Calculations on Zr4Al3Ge (Pmm2) with r²SCAN yield a bulk elastic modulus of 116 GPa.